| crystal | space group | case | theory | remark | result |
|---|---|---|---|---|---|
| PbSiCTe | R3m, #160 | - | r²SCAN+rVV10 | - | cell volume per atom 26.6 Å³/atom |
| AgBiCl4 | C2/m | - | vdW-DF-C09 | - | wavenumber of the lowest-lying optical phonon at the Brillouin zone centre (negative if imaginary) 22.53 cm-1 |
| AgInO | P4/mmm, #123 | 2.5 GPa | PBEsol | doubtful | DOS near EF (about ±0.2 eV) 0.147 states/eV per atom |
| Pd3NiGeSi3 | Pm, #6 | - | PET-OMat-S (machine-learned potential) | without LO-TO splitting | highest-frequency Γ mode without LO–TO splitting 373 cm-1 |
| Fe2CoPtB4 | Pm, #6 | - | PET-OMat-S (machine-learned potential) | - | wavenumber of the lowest-lying optical phonon at the Brillouin zone centre (negative if imaginary) 126.2 cm-1 |
| WS | P-6m2, #187 | - | PBEsol | - | cell volume per atom 14.1 Å³/atom |
| Cd4Mg3ZnTe8 | I-4m2 | at 1.5 GPa | PBEsol | - | cell volume per atom 31.9 Å³/atom |
| CoCu3AgCd3 | P4mm | - | r2SCAN | not the ground state | theoretical band gap Eg 0.00 eV |